Simulation summary

Q: What does RPBE//r²SCAN+rVV10 give for the etch step *RhCl2 + *Cl → RhCl3(g) (the Rh is an adatom, and takes Cl from the terrace) on Rh(111) with 6.0×10¹⁴ Cl/cm² on its terrace (cell area 0.99 nm²) (remark: not checked against measurements; another form of the site takes a further ligand with no barrier; its electronic state is in doubt; r2SCAN+rVV10's magnetism here may be an artefact)?
A: The reaction energy to the adsorbed products, before desorption is -0.01 eV and the reaction energy to the adsorbed product in its lowest form found is -0.14 eV.